Calculated properties

- Sc3In2Al3N8 (P3m1, No. 156), neutral vacancy on the indium sublattice (site 1 of 2), 48-atom simulation cell: r²SCAN average displacement of first-nearest-neighbor atoms away from the defect site 0.155 angstrom, greatest distance moved by any host atom 0.194 angstrom